Calculated properties

The (0001) facet of Au6GeBi2 [P-3m1] (12.3 Å film) was studied in DFT-LDA, where its E_vac − EF equals 4.92 eV. Within rMS-RPBEl, the (110) facet of Rb2AcOsO6 [Fm-3m] (12.3 Å film) is found to have an E_vac − EF of 3.10 eV. The (10-10) facet of Mg2RuGa [P63/mmc] (7.5 Å film) was studied in r²SCAN+SOC, where its E_vac − EF equals 3.44 eV. A (0001)-oriented film of hafnium disilicide (HfSi2) (about 11 Å thick, with V for the outermost Hf) was studied in DFT (PBEsol), where its E_vac − EF equals 4.10 eV. Within optB88-vdW, the (11-20) surface of TaVMoC2 [R3m] (4.5 Å film) is found to have an E_vac − EF of 4.09 eV. Within HSEsol, the (110) facet of Y3PdAg2 [P4/mmm] (5.0 Å film) is found to have an E_vac − EF of 3.12 eV. The (100) surface of Ni3In [I4/mmm] (3.8 Å film) was studied in DFT (PBEsol), where its E_vac − EF equals 4.57 eV. Within MVS, the (110) surface of TiB [Pnma] (8.1 Å film) is found to have an E_vac − EF of 3.88 eV. The (100) facet of BaIrPtGa2 [P4/nmm] (4.4 Å film) was studied in DFT (PBEsol), where its E_vac − EF equals 3.16 eV. The (101) surface of Sr4IrAu [P4/mmm] (16.9 Å film) was studied in HSE06 hybrid DFT, where its E_vac − EF equals 2.58 eV. The (110) surface of MoPd8 [I4/mmm] (17.4 Å film) was studied in DFT (PBEsol), where its E_vac − EF equals 4.95 eV. The (11-20) facet of platinum monoboride (PtB) [P-3m1] (7.7 Å film) was studied in DFT (PBEsol), where its E_vac − EF equals 5.28 eV. A (0001)-oriented film of Pt3Au2 (about 12 Å thick ({111} on the underlying cubic axes), with Ni for the outermost Pt) was studied in DFT (PBEsol), where its E_vac − EF equals 5.00 eV. The (010) facet of IrIn [C2/m] (8.9 Å film) was studied in HSE06 hybrid DFT, where its E_vac − EF equals 4.62 eV. The (100) facet of Au5Cu2 [C2/c] (12.6 Å film) was studied in DFT (PBEsol), where its E_vac − EF equals 4.89 eV. Within v2-sregTM, a (110)-oriented film of RuPdGa2 (about 9 Å thick, with Sn for the outermost Ga) is found to have an E_vac − EF of 4.32 eV.